Calculated properties

Q: What does GGA-PBEsol give for Na2SSbScSe3 in No. 6?
A: The longitudinal wave speed c_L in a polycrystal is 4.334 km s⁻¹, the polycrystalline transverse sound velocity is 2.521 km s⁻¹ and the θ_D from the mean sound velocity is 291.7 K.

Task: estimate the HSE06 hybrid DFT result for Al4Ca2GePd2Si in No. 38.
Answer: longitudinal wave speed c_L in a polycrystal 6.021 km s⁻¹, polycrystalline transverse sound velocity 3.506 km s⁻¹ and θ_D from the mean sound velocity 435.7 K

Q: What does r2SCAN meta-GGA give for Fe3Pt4Ti2 in No. 12?
A: The longitudinal wave speed c_L in a polycrystal is 4.807 km s⁻¹, the polycrystalline transverse sound velocity is 2.442 km s⁻¹ and the θ_D from the mean sound velocity is 335.6 K.

Task: estimate the GGA-PBEsol result for As3Cd2GePSi in No. 1.
Answer: longitudinal wave speed c_L in a polycrystal 4.666 km s⁻¹, polycrystalline transverse sound velocity 2.525 km s⁻¹ and θ_D from the mean sound velocity 292.5 K

Task: estimate the PET-MAD-S 1.6 (machine-learned potential) result for MoV in No. 221.
Answer: longitudinal wave speed c_L in a polycrystal 5.511 km s⁻¹, polycrystalline transverse sound velocity 2.764 km s⁻¹ and θ_D from the mean sound velocity 378.7 K

Task: estimate the HSE06 hybrid DFT result for Al5As6In in No. 157.
Answer: longitudinal wave speed c_L in a polycrystal 5.574 km s⁻¹, polycrystalline transverse sound velocity 3.153 km s⁻¹ and θ_D from the mean sound velocity 363.2 K

Q: What does HSE06 hybrid DFT give for half-Heusler GeNiTi?
A: The longitudinal wave speed c_L in a polycrystal is 6.557 km s⁻¹, the polycrystalline transverse sound velocity is 3.745 km s⁻¹ and the θ_D from the mean sound velocity is 506.2 K.

Task: estimate the PET-OMAD-S (machine-learned potential) result for In3GaAl8As12 in Cm.
Answer: longitudinal wave speed c_L in a polycrystal 4.909 km s⁻¹, polycrystalline transverse sound velocity 2.707 km s⁻¹ and θ_D from the mean sound velocity 310.9 K